Computed values

Task: estimate the r2SCAN meta-GGA result for vanadium incorporated on the Mo sublattice in Al2MoO6 (P4_2/mnm) (1 in 4).
Answer: lattice constant a 4.469 Å, lattice constant c 8.547 Å, mean distance from the doped site to its 6 nearest neighbours 1.881 Å and change in volume per atom -1.046 %